crystal  symmetry  theory  result  experiment
cubic CuP  F-43m  r²SCAN  calculated density 4.58 g/cm^3; E_coh 3.38 eV per atom; N(E_F) 0.616 per eV per atom  -
Ba4MgAg3  Pmm2  PBEsol  calculated density 5.17 g/cm^3; energy above the lowest-energy combination of other phases 24 meV/atom; N(E_F) 0.79 per eV per atom  -
tetragonal Pd5PbSb  P4/mmm  r²SCAN  calculated density 11.44 g/cm^3; energy above the lowest-energy combination of other phases 22 meV/atom; E_coh 4.06 eV per atom; N(E_F) 0.39 per eV per atom  -
tetragonal Nb2RuB2  P4/mnc  r²SCAN  calculated density 8.64 g/cm^3; energy above the lowest-energy combination of other phases 32 meV/atom; E_coh 6.98 eV per atom; N(E_F) 0.54 per eV per atom  -
tetragonal Y2Re3Si5  P4/mnc  r²SCAN  calculated density 8.80 g/cm^3; energy above the lowest-energy combination of other phases -24 meV/atom; E_coh 6.05 eV per atom; N(E_F) 0.35 per eV per atom  -
monoclinic Cd2ZnTe3  Cc  rev-vdW-DF2  calculated density 5.65 g/cm^3; energy above the lowest-energy combination of other phases 3 meV/atom  -
monoclinic BaCoO3  C2/m  r²SCAN  calculated density 6.43 g/cm^3; energy above the lowest-energy combination of other phases 57 meV/atom; E_coh 5.05 eV per atom  BaCoO3 (BaNiO3 type, P63/mmc): density = 6.1 g/cm³
hexagonal CaPdIn  P-62m  r²SCAN  calculated density 6.42 g/cm^3; energy above the lowest-energy combination of other phases 23 meV/atom; E_coh 3.61 eV per atom; N(E_F) 0.59 per eV per atom  -
Cu16Cd7ZnSi8S32  Cm  HSE06  calculated density 4.18 g/cm^3; energy above the lowest-energy combination of other phases 2 meV/atom  -
orthorhombic Mg2CdZnSe4  Pmn21  r²SCAN  calculated density 4.35 g/cm^3; energy above the lowest-energy combination of other phases 7 meV/atom; E_coh 3.14 eV per atom  -
ReC4O4Cl  P21/c  r²SCAN+rVV10  calculated density 3.46 g/cm^3; energy above the lowest-energy combination of other phases 166 meV/atom; E_coh 6.00 eV per atom  -
orthorhombic BaSrTa2O7  Immm  r²SCAN+rVV10  calculated density 7.39 g/cm^3; energy above the lowest-energy combination of other phases -8 meV/atom; E_coh 7.09 eV per atom  -
triclinic Ag4SnSe5  P-1  r²SCAN+rVV10  calculated density 6.51 g/cm^3; energy above the lowest-energy combination of other phases 56 meV/atom; E_coh 3.12 eV per atom; N(E_F) 0.22 per eV per atom  -
wurtz-stannite Cu2CdSnSe4  -  r²SCAN  calculated density 5.70 g/cm^3; energy above the lowest-energy combination of other phases 12 meV/atom; E_coh 3.23 eV per atom  Cu2CdSnSe4 (tetragonal, I-42m): density = 5.76 g/cm³
tetragonal Ga2BiAs  I-42d  r²SCAN+rVV10  calculated density 6.60 g/cm^3; energy above the lowest-energy combination of other phases 33 meV/atom; E_coh 3.10 eV per atom; N(E_F) 0.00 per eV per atom  -
tetragonal LiAlSe2  I-42d  r²SCAN  calculated density 3.43 g/cm^3; energy above the lowest-energy combination of other phases -101 meV/atom; E_coh 3.82 eV per atom  -
tetragonal Hg2SnSiP4  I-4  r²SCAN  calculated density 6.00 g/cm^3; energy above the lowest-energy combination of other phases 16 meV/atom; E_coh 2.86 eV per atom  -
NaV3O8  P21/m  r²SCAN+U  calculated density 3.38 g/cm^3; energy above the lowest-energy combination of other phases -14 meV/atom  -
BiI3-type VBr3  -  optB88-vdW  calculated density 4.50 g/cm^3; energy above the lowest-energy combination of other phases -37 meV/atom; N(E_F) 1.22 per eV per atom  density = 4.2 g/cm³ (293 K, pyknometry)
monoclinic Mg5ZnO6  C2/m  r²SCAN  calculated density 4.18 g/cm^3; energy above the lowest-energy combination of other phases 15 meV/atom; E_coh 4.99 eV per atom  -
monoclinic Fe5CoGe6  P2/m  r²SCAN  calculated density 7.40 g/cm^3; energy above the lowest-energy combination of other phases 77 meV/atom; E_coh 4.27 eV per atom; N(E_F) 0.46 per eV per atom  -
Ti7Se  Fm-3m  r²SCAN  calculated density 5.19 g/cm^3; energy above the lowest-energy combination of other phases 217 meV/atom; E_coh 4.55 eV per atom; N(E_F) 1.28 per eV per atom  -
orthorhombic CoCrTeO6  P21212  r²SCAN+U+rVV10  calculated density 5.01 g/cm^3; energy above the lowest-energy combination of other phases 144 meV/atom  -
orthorhombic Ca4(CN2)N2  Pnma  r²SCAN+rVV10  calculated density 2.73 g/cm^3; energy above the lowest-energy combination of other phases -13 meV/atom; E_coh 5.03 eV per atom  -